We ran a mean-field microkinetic model on r²SCAN+rVV10//rev-vdW-DF2 (worse than guessing on published processes) on thermally activated (plasma-free) ALD of Mo5Si3 on Mo5Si3(110) with Si termination, exposures in the order MoF5, SiCl4, H2 (doses: 10 Pa for 2 s then 100 Pa for 10 s then 100 Pa for 10 s, with 5 s purges) (remark: this model missed its lab check; growth from the precursor alone may be false; saturation is unsure, as dense layers rebuild the surface; no growth of Mo5Si3; that may be false, as this functional puts deposition too far uphill) and found that its net Mo GPC at 100 °C is 0.00 atoms/nm² and its net Si GPC at 100 °C is 0.00 atoms/nm².
We ran r2SCAN on Ag3Sn [Pmmn] (D0a structure, axes b < c < a, in shear on (001) along [010], other stresses relaxed) and found that its strain perpendicular to the slip plane at a shear strain of 13.1% is -1.0 % and its strain perpendicular to the slip plane at a shear strain of 14% is -1.5 %.
When a Zn atom (bonded to 4 O at 1.96 to 2.05 Å) in amorphous Ga-Zn oxide (Ga:Zn = 1:1) (defect-free, quenched sample 5) is calculated with r²SCAN with semicore states (remark: such values missed their lab check; a learned potential made the glass), the ⁶⁷Zn NMR quadrupolar coupling parameter C_Q is -14.6 MHz.
When a free-standing (001) film of 6 cation layers cut from antipolar orthorhombic (Pbca) HfO2 (indexed on a 10.0 × 5.2 × 5.0 Å cell, bare, doped with 1 Al for Hf and 1 interstitial H per 52 Å² cell, dopants in the outermost cation layer) is calculated with one-shot HSE06 on r²SCAN+rVV10 orbitals and geometries (remark: not checked against measurements; the k-mesh can miss a band edge), the IP (surface near the dopants) is 6.85 eV, the ionization energy at the surface far from the dopants is 7.84 eV, the electron affinity Eea of the film face nearer the dopant atoms is 1.91 eV, the depth of the conduction band minimum below the vacuum level of the far face is 2.90 eV and the calculated band gap (counting any surface states) is 4.9 eV.
When an In atom (neighbours O at 2.15, 2.18, 2.24 and 2.25 Å; H at 1.74 Å; nearest metal In at 3.18 Å; 1.74 Å from the defect) at two interstitial H from a split H2 (charge 0; as one H on metal and a hydroxyl; the metals nearest to either H are In at 1.7 Å, In at 2.7 Å, In at 2.8 Å, In at 2.9 Å and In at 3.2 Å) in In2O3 in the amorphous state is calculated with LAK ΔSCF on r²SCAN geometries (remark: not checked against measurements; a learned potential made the glass; includes a lasting rearrangement of the glass), the In 3d core-level binding energy shift relative to the In average in the defect-free film is 0.16 eV.
We ran PBEsol on the band of the C-O stretch of CO bonded to W (the higher in wavenumber of 2 such; one mode per cell) at the reacting site before the step W(CO)5* → W(CO)4* + CO* (earlier: W(CO)6 dissociates at its bond to CO) on bare Ru(0001) (1.0 nm² cell) (remark: not checked against measurements) and found that its infrared intensity per cell for polarization perpendicular to the surface is 660 km/mol.
We ran r²SCAN with semicore states on a Ga atom (bonded to 5 O at 1.81 to 2.20 Å) in amorphous 5:1:3 indium-gallium-zinc oxide (quenched structure 6, no defects) (remark: such values missed their lab check; a learned potential made the glass; the sign means little, as η is near 1) and found that its C_Q (e²qQ/h) of ⁷¹Ga is -25.1 MHz.
We ran collision-limit rate theory on PBE0-D3(BJ)//ωB97X-D3(BJ) on the reaction of TiH3I with H2 to form TiH4 and HI in the gas phase (remark: the same calculation in ωB97M-V missed its lab check on rates; no saddle was found, and the real rate may be far lower) and found that its upper-bound log₁₀[k∞(100 °C)/(cm³ molec⁻¹ s⁻¹)] is -35.2, its upper-bound log₁₀[k∞(200 °C)/(cm³ molec⁻¹ s⁻¹)] is -29.6, its upper-bound log₁₀[k∞(300 °C)/(cm³ molec⁻¹ s⁻¹)] is -26.0 and its upper-bound log₁₀[k∞(400 °C)/(cm³ molec⁻¹ s⁻¹)] is -23.5.
We ran RPBE on r²SCAN geometries on a recoiling C atom in SiC [P63mc] (4H polytype, on one of the polytype's inequivalent sites, bonded to 4 Si, 192-atom cell at 0 K, kicked along [0.45 0.55 -1 0.12], 26° from pointing at a bonded neighbour, on a line that passes 0.8 Å from the C atom 3.0 Å ahead, one trajectory after a recoil of 51.4 eV) (remark: not checked against measurements) and found that its excess energy of the relaxed damaged cell over the undamaged cell is 8.58 eV.
We ran rev-vdW-DF2 on the band of the antisymmetric Al-O stretch of O bonded to two Al and Hf (mixed with the skeletal bend at Al bonded to six O; antisymmetric Al-O stretch of OH bonded to two Al; one mode per cell) at the reacting site after the step O-H* + Hf(OMe)4 → O-Hf(OMe)3* + MeOH on α-Al2O3(0001) (hydroxylated, bridging OH: 15.3 nm⁻²) (simulation cell of 1.4 nm²) (remark: the product may have lower forms) and found that its mean length of the bonds involved in the stretch is 1.844 angstrom.
When the complex formed by the Cr interstitial and a substitutional B dopant in c-silicon (charge +1, Cs but nearly C3v symmetry, atom: the defect's B, with 4 Si and 1 Cr as neighbours) is calculated with r2SCAN (remark: a nearby empty level may soften the modes too much), the Einstein frequency along the stiffest axis (all other atoms fixed) is 619 cm-1, the Einstein wavenumber along the intermediate principal axis (all other atoms fixed) is 472 cm-1 and the single-atom vibrational frequency in the softest direction with all other atoms frozen is 446 cm-1.
We ran rev-vdW-DF2 on Rh(hfac)(CO)2 adsorbed on Rh(211) precovered with 1.1 hfac per nm² (1.78 nm² cell, hfac: hexafluoroacetylacetonate) and found that its longest C–C bond in the adsorbed species is 1.53 angstrom and its longest carbon-fluorine bond length in the adsorbate is 1.37 angstrom.
When the product complex of the gas-phase protolysis Rh(hfac)(CO)2 + HI → RhI(CO)2 + Hhfac (singlet; Hhfac: hexafluoroacetylacetone (enol), hfac: hexafluoroacetylacetonate) is calculated with ωB97X-D3(BJ), the r_H–O (bond formed during the reaction) is 0.99 angstrom and the bond order (Mayer) of the H–O bond formed on going from reactants to products is 0.88.
When an O atom (bonded to 3 In; to 4 In without the defect; 2.34 Å from the defect) at an O vacancy holding one H (charge -1; as H on metal; the missing O was bonded to 2 In, 1 Ga and 1 Zn; nearest metals Zn at 1.8 Å, Ga at 2.0 Å, In at 2.2 Å, In at 2.6 Å and In at 3.3 Å) in amorphous 3:2:1 indium-gallium-zinc oxide is calculated with LAK on r²SCAN geometries (remark: such values missed their lab check; a learned potential made the glass; it may ionize in a larger cell; metals trap two of the electrons, and in HSE06 such forms are almost never as stable as charge +1; includes a lasting rearrangement of the glass), the ¹⁷O NMR quadrupolar coupling parameter C_Q is 4.49 MHz.
When the mean spectrum of 8 random O atoms in amorphous InZnO_x (In/Zn = 1/5) (defect-free quenched configuration #2, spectral broadening 1 eV, measured ZnO peak used as the energy calibration standard) is calculated with r²SCAN with a full core hole (remark: not checked against measurements; a learned potential made the glass), the oxygen K-edge photoabsorption cross section at peak 1 of 2 is 0.95 Mb and the cross section at the 2nd of 2 maxima in the O K-edge NEXAFS is 0.88 Mb.
We ran PBEsol + Landauer transport on Ti at the Σ11 (332)[1-10] symmetric tilt grain boundary in fcc Cu (substituting for Cu, 3.34 solute atoms per nm²) (remark: the same calculation in r2SCAN missed its lab check on pure metals' clean boundaries; may not be converged) and found that its ΔγGB (specific resistance change from the clean GB) is 0.235 fΩ m², its AR is 0.416 fΩ m², its average reflection probability R is 31.9 % and its Landauer conductance per unit area is 0.7650 ×10¹⁵ S/m².
We ran r²SCAN+rVV10 on the reaction O-WF5* + Me2NNH2 → O-WF4(NHNMe2)* + HF (co-reactant's ligand exchange; following O-H* + WF6 → O-WF5* + HF; the grafted W is bonded to one O of the surface) on (101) face of α-cristobalite (SiO2) bearing 4.9 single silanols (≡Si–OH) per square nanometre (simulation cell of area 1.63 nm²) (remark: charges from the smooth valence density) and found that its Bader charge on the reacting O atom in the transition state is -1.46 e, its Bader charge on the reacting W atom in the transition state is 3.20 e, its Bader charge on the reacting F atom in the transition state is -0.75 e and its Bader charge on the reacting N atom in the transition state is -0.87 e.
We ran LAK on r²SCAN geometries on an O atom (bonded to 2 Ga and 1 Zn at 1.81 to 1.94 Å) (the higher in coupling of 2 such) in amorphous GaZnO_x (Ga/Zn = 5/1) (quenched structure 5, no defects) (remark: such values missed their lab check; a learned potential made the glass) and found that its ¹⁷O NMR quadrupolar coupling parameter C_Q is 5.25 MHz.
When the gas-phase protolysis YCp3 + CH3OH → Y(CH3O)Cp2 + CpH is calculated with ωB97X-D3(BJ), the Y–C bond distance (reacting bond, first reactant) is 2.64 angstrom, the first-reactant Mayer bond order for the Y–C bond that undergoes reaction is 1.49, the Y partial charge in the first reactant (Hirshfeld scheme) is 0.56 e, the length of the reacting H–O bond in the second reactant is 0.96 angstrom and the second-reactant Mayer bond order for the H–O bond that undergoes reaction is 0.98.
We ran RPBE//rev-vdW-DF2 on Al(N(CH3)2)3I adsorbed on Al/Cu-terminated θ-CuAl2(101) (remark: the same calculation in rev-vdW-DF2 missed its lab check) and found that its E_form (ref. Al(s), CH4(g), NH3(g), HI(g), H2(g)) is 5.06 eV.
When the complex formed by substitutional Y on the Zr site and substitutional N on the O site in ordered Hf0.5Zr0.5O2 [Pc] (chemically ordered alloy, most stable configuration at every charge state) is calculated with DD-r²SCAN (remark: the supercell may bias an open shell's anisotropy; not checked against measurements), the lowest principal value of the elastic dipole tensor for q = +1, EF = E_VBM (positive = expansive) is 8.2 eV, the median eigenvalue of Pij for q = +1 and EF = Ev (positive = lattice expansion) is 15.6 eV and the largest elastic dipole eigenvalue at charge +1, Fermi energy at the valence-band maximum (positive if the lattice expands) is 24.3 eV.
We ran r²SCAN with HSE06 band edges on substitutional Sr on the Li site in ferroelectric LN (remark: a further charge may be stable; this method missed its lab check) and found that its most positive stable charge state is 1 e and its minimum stable charge q_min is 0.00 e.
We ran r²SCAN ΔSCF on r²SCAN+rVV10 geometries on a Cl atom (bonded to B; accepting an H bond from O) of intact adsorbed BCl3 on hydroxylated monoclinic ZrO2(-111), with 4.5 bridging OH per nm² (coverage 0.75 per nm²) (remark: not checked against measurements; a bond of the surface opens) and found that its ΔBE(Cl 2p3/2) vs. Cl bonded to B in BCl3(g) is -2.54 eV, its Cl 2p3/2 CLS in the initial-state approximation, relative to Cl bonded to B in isolated BCl3 molecules is -0.96 eV and its final-state contribution to the Cl 2p3/2 core-level shift relative to Cl bonded to B in gas-phase BCl3 is -1.58 eV.
When an O atom (bonded to 1 H at 1.00 Å, 1 Ga at 1.88 Å and 1 In at 2.12 Å; bonded to the added H; 2.5 Å into the amorphous InGa3Zn2O8 from the interface) at a Ga vacancy with added 2 H (charge -1; 2.9 Å into the amorphous InGa3Zn2O8 from the interface) in a stack of HfO2 on InGa3Zn2O8 (both amorphous) is calculated with PBEsol ΔSCF on HSE06 geometries (remark: atoms' shifts narrowly missed their lab check; one small model of the interface; includes a wider rearrangement of the stack), the oxygen 1s binding energy minus its average over the interior of the amorphous InGa3Zn2O8 lacking the defect is 0.71 eV, the initial-state term of the O 1s XPS chemical shift, measured from the mean peak position within the amorphous InGa3Zn2O8 layer of the model without the defect is 0.15 eV and the O 1s binding energy shift arising from final-state effects, relative to the average line inside the amorphous InGa3Zn2O8 in the absence of the defect is 0.56 eV.
When a Zn atom (bonded to 4 O; 2.41 Å from the defect) at interstitial H (charge +1; as a hydroxyl; nearest metals Zn at 2.3 Å, Zn at 2.3 Å, Zn at 2.4 Å, Zn at 2.6 Å and Zn at 2.9 Å) in amorphous Ga-Zn oxide (Ga:Zn = 1:5) is calculated with LAK on r²SCAN geometries (remark: such values missed their lab check; a learned potential made the glass), the ⁶⁷Zn NMR quadrupolar coupling parameter C_Q is -29.4 MHz.
When one Ne atom on free-standing graphene with a four-atom hole (one C and its three neighbours) is calculated with HSE06-D3(BJ) on r²SCAN+rVV10 geometries (remark: r2SCAN+rVV10 missed its lab check on the few such cases measured; partly strain, at r2SCAN+rVV10's lattice constant), the ETS − E_sheet − E_gas for permeation is 1.58 eV and the permeation barrier from the physisorbed state is 1.60 eV.
When vacancy-assisted diffusion of substitutional Fe on In sites in zincblende indium(III) phosphide (path: the lowest for long-range travel, charge -3) is calculated with r2SCAN (remark: a rival form or path lies close; this method missed its lab check), the migration volume ΔVm = ∂Em/∂P is 0.2 Å^3, the strain derivative of the migration barrier for biaxial strain in the (001) plane (tensile positive), minimum over orientations is -49 meV/%, the rate of change of the diffusion barrier with equibiaxial tensile strain in the (001) plane, highest value over orientations is 78 meV/%, the lower limit over orientations of the slope of hopping barrier versus tensile strain, uniaxial loading along [110] is -32 meV/% and the upper limit over orientations of the slope of hopping barrier versus tensile strain, uniaxial loading along [110] is 49 meV/%.
We ran LAK on r²SCAN geometries on an O atom (bonded to 2 In and 2 Zn at 1.95 to 2.25 Å) in amorphous 5:1:6 indium-gallium-zinc oxide (quenched structure 7, no defects) (remark: such values missed their lab check; a learned potential made the glass) and found that its ¹⁷O NMR quadrupolar coupling parameter C_Q is -1.85 MHz.
We ran r²SCAN on PBEsol geometries on amorphous-phase Ti48Al12N40 (from a melt-quench simulation) (remark: a learned potential made the glass) and found that its approximate fractional Ti character of the projected DOS at εF is 91 %, its approximate fractional Al character of the projected DOS at εF is 2 % and its approximate fractional N character of the projected DOS at εF is 7 %.
When the reaction WF5* → WF4* + F* (further dissociation; following WF6 → WF5* + F*; the grafted W is bonded to one O of the surface) on clean w-ZnO(10-10) (surface supercell of 1.34 nm²) is calculated with HSE06-D3(BJ)//r²SCAN+rVV10 (remark: not checked against measurements), the activation barrier relative to an intermediate is 0.48 eV and the Ea,rev (from an intermediate) is 0.46 eV.
When gaseous WCl5(NiPr2) (name: pentachloro(diisopropylamido)tungsten) is calculated with ωB97M-V without VV10//ωB97X-D3(BJ), the dipole moment μ is 6.49 D.
When an O atom (bonded to 1 In and 2 Ga; 1.92 Å from the defect) at an O vacancy holding two H (charge +2; as one H on metal and a hydroxyl; the missing O was bonded to 2 In and 2 Ga; nearest metals Ga at 2.0 Å, In at 2.3 Å, Ga at 2.3 Å, In at 3.0 Å and In at 3.3 Å) in amorphous InGaO_x (In/Ga = 1/1) is calculated with HSE06 on r²SCAN geometries (remark: such values missed their lab check; a learned potential made the glass), the ¹⁷O NMR quadrupolar coupling parameter C_Q is 4.16 MHz.